Calculated properties

compound, space group, system, method, result
intermetallic Li₃Ag, "Fm3̄m, no. 225", "neutral hydrogen interstitial, 32-atom cell", optB86b-vdW, density of states within about 0.4 eV of the Fermi level 0.345 states/eV per atom
BiCuSeO, P4/nmm, "(100) surface, 5.8 Å film", GGA-PBEsol, work function 4.05 eV